Computed values

With Meep, on r2SCAN+rVV10 with the gap of HSE06, we obtain for ZnB2Se4 (Pban) an efficiency of a flat lens's zone at 532 nm of 54 %.

With Meep, on r2SCAN with the gap of HSE06, we obtain for baddeleyite-type titanium dioxide an efficiency of a flat lens's zone at 532 nm of 65 %.